Computed values

Within DFT (PBE), a free-standing 2D crystal of Sb2Se3 (both in-plane lattice constants changed by +1%) is found to have an EA of 4.54 eV.
Within HSE06@PBE, a free-standing 2D crystal of Ga5In3Se8 (both in-plane lattice constants changed by +2%) is found to have an EA of 3.84 eV.
A free-standing 2D crystal of Pb3S2Se2Sn was studied in DFT (PBEsol) (remark: doubtful), where its EA equals 3.18 eV.
Within revPBE, a free-standing 2D crystal of S4Se4Sn3Zr (remark: doubtful) is found to have an EA of 5.65 eV.
Within DFT-LDA, a free-standing 2D crystal of CdI2 is found to have an EA of 4.03 eV.
A sheet of Sb4Se3Te3 (-1.5% biaxial strain in its plane) was studied in rSCAN, where its EA equals 4.67 eV.
Within HSE06@PBE, a sheet of WSSe (-0.5% biaxial strain in its plane) is found to have an EA of 3.26 eV.
Within HSE06@PBE, a free-standing 2D crystal of Pb2SSe (remark: doubtful) is found to have an EA of 2.86 eV.
A free-standing 2D crystal of Ge2SbScSe5 (both in-plane lattice constants changed by +2%) was studied in HSE06 hybrid DFT (remark: doubtful), where its EA equals 4.32 eV.
Within r2SCAN meta-GGA, a free-standing 2D crystal of Bi2SnTe4 is found to have an EA of 4.21 eV.
Within PBE0@PBE, a sheet of InCl3 (on the lattice of InBr3) is found to have an EA of 3.93 eV.
A free-standing 2D crystal of BrNZr (both in-plane lattice constants changed by +2%) was studied in optB88-vdW, where its EA equals 5.05 eV.
Within DFT-LDA, a free-standing 2D crystal of MoTe4W (both in-plane lattice constants changed by -1.6%) is found to have an EA of 3.81 eV.
Within DFT (PBE), a free-standing 2D crystal of Al2SSe (remark: doubtful) is found to have an EA of 4.25 eV.
Within DFT-LDA, a free-standing 2D crystal of CrS2 is found to have an EA of 5.15 eV.
Within optB86b-vdW, a free-standing 2D crystal of GaInS2 (remark: doubtful) is found to have an EA of 4.75 eV.
Within DFT-LDA, a free-standing 2D crystal of MoS4W (both in-plane lattice constants changed by +6%) is found to have an EA of 5.13 eV.
A sheet of WSeTe (+2.4% biaxial strain in its plane) was studied in DFT (PBE) (remark: doubtful), where its EA equals 4.26 eV.
Within HSE06@PBE, a free-standing 2D crystal of GaInTe2 (remark: doubtful) is found to have an EA of 3.81 eV.
A free-standing 2D crystal of MoS2 (in-plane uniaxial ε = -0.8%, ⊥ shortest lattice translation) was studied in HSE06 hybrid DFT, where its EA equals 4.13 eV.
A free-standing 2D crystal of OSn was studied in DFT-LDA, where its EA equals 2.75 eV.
A sheet of BiSbTe3 was studied in rSCAN (remark: doubtful), where its EA equals 4.47 eV.
Within PW91, a free-standing 2D crystal of GaS (uniaxially strained by +0.8% along a shortest lattice vector) is found to have an EA of 4.16 eV.
A sheet of SnPtS4 was studied in rSCAN, where its EA equals 4.94 eV.